Computed values

Crystal  Symmetry  System  Method  Remark  Result
OH-terminated α-cristobalite SiO2(101) bearing 4.9 single Si–OH groups per square nanometer  -  surface O atom (bonded to H and Si, and to Al of the adsorbate; 0.1 Å above the adsorbate-free surface's top heavy atom) beside intact adsorbed Al(NMe2)3, coverage 0.61 × 10¹⁴ cm⁻²  r2SCAN on r2SCAN+rVV10 geometries  at best metastable, as a reacted form is lower  Bader charge of O (ground state) -1.51 e; Bader charge of O (with the core hole, counting its charge) -0.92 e
indium gallium zinc oxide (InGaZnO4)  P2/m, No. 10  complex formed by an In vacancy and W replacing In, Ga and Zn ordered in rows, charge 0, on the In site with 6 O at 2.15 to 2.21 Å and the In site with 6 O at 2.17 to 2.23 Å, atom: O with 1 W at 1.83 Å, 1 Ga at 2.07 Å and 1 In at 2.43 Å, 1.8 Å from the defect  DFT (r2SCAN)  -  Bader charge of O (ground state) -1.11 e; change in the Bader charge of O (from the perfect crystal) 0.19 e